DFT results

According to r2SCAN, Rh₂SnS₃ in P3̄m1, No. 164 has a states at Fermi level with spin-orbit coupling of 0.15 per eV per atom.
According to r2SCAN, La₄IrGe in P2₁/m, No. 11 has a states at Fermi level with spin-orbit coupling of 0.85 per eV per atom.
According to r2SCAN, ThMg2 in Fd-3m has a states at Fermi level with spin-orbit coupling of 0.82 per eV per atom.
At the r2SCAN level, Sr2Mg6Au3 in P-62m shows a states at Fermi level with spin-orbit coupling of 0.48 per eV per atom.
At the r2SCAN level, V₂Ni₉Sb in P4/mmm, No. 123 shows a states at Fermi level with spin-orbit coupling of 0.81 per eV per atom.
According to r2SCAN, HfZr₂Pt₉ in P4/mmm, No. 123 has a states at Fermi level with spin-orbit coupling of 0.06 per eV per atom and a cohesive energy with spin-orbit coupling of 6.38 eV/atom.
At the r2SCAN level, WPd4 in I4/m shows a states at Fermi level with spin-orbit coupling of 0.77 per eV per atom.
According to r2SCAN, YPt2Si2 in P4/nmm has a states at Fermi level with spin-orbit coupling of 0.44 per eV per atom and a cohesive energy with spin-orbit coupling of 5.89 eV/atom.
At the r2SCAN level, Sr₂Pd₄Zn₃Sn in P4̄m2, No. 115 shows a states at Fermi level with spin-orbit coupling of 0.40 per eV per atom.
At the r2SCAN+rVV10 level, Sr₂PtBi₂ in C2/m, No. 12 shows a states at Fermi level with spin-orbit coupling of 0.39 per eV per atom.
According to r2SCAN, LaAuCd in P6̄2m, No. 189 has a states at Fermi level with spin-orbit coupling of 0.75 per eV per atom.
At the r2SCAN level, Nb₆Sn₅ in Immm, No. 71 shows a states at Fermi level with spin-orbit coupling of 0.50 per eV per atom.
At the r2SCAN level, Sr₂Au₉Al₃ in C2/c, No. 15 shows a states at Fermi level with spin-orbit coupling of 0.33 per eV per atom.
At the r2SCAN level, Ta₁₀Nb₃ in P1̄, No. 2 shows a states at Fermi level with spin-orbit coupling of 1.27 per eV per atom and a cohesive energy with spin-orbit coupling of 7.25 eV/atom.
At the r2SCAN level, Y₂RhSn₂ in C2/m, No. 12 shows a states at Fermi level with spin-orbit coupling of 0.47 per eV per atom.
According to r2SCAN, Gd₃Ni₈Sn₄ in P6₃mc, No. 186 has a states at Fermi level with spin-orbit coupling of 0.85 per eV per atom.
According to r2SCAN, TiNi₁₅Sn₄ in P4/mmm, No. 123 has a states at Fermi level with spin-orbit coupling of 0.47 per eV per atom.
According to r2SCAN, ScTa₄C₄ in I4/m, No. 87 has a states at Fermi level with spin-orbit coupling of 0.17 per eV per atom and a cohesive energy with spin-orbit coupling of 7.95 eV/atom.
According to r2SCAN, TaAg₂Au₈ in Immm, No. 71 has a states at Fermi level with spin-orbit coupling of 0.41 per eV per atom.
According to r2SCAN, RhIrPd in Pmmn, No. 59 has a states at Fermi level with spin-orbit coupling of 1.40 per eV per atom.
At the r2SCAN level, Mg₄Pt₅Al in P4/mmm, No. 123 shows a states at Fermi level with spin-orbit coupling of 0.26 per eV per atom and a cohesive energy with spin-orbit coupling of 4.54 eV/atom.
According to r2SCAN+rVV10, TiV2Te6 in P-1 has a states at Fermi level with spin-orbit coupling of 0.35 per eV per atom.
According to r2SCAN, ZrWMo in Imma, No. 74 has a states at Fermi level with spin-orbit coupling of 0.47 per eV per atom.
At the r2SCAN level, Pd₃AuGa₂ in Ibam, No. 72 shows a states at Fermi level with spin-orbit coupling of 0.25 per eV per atom.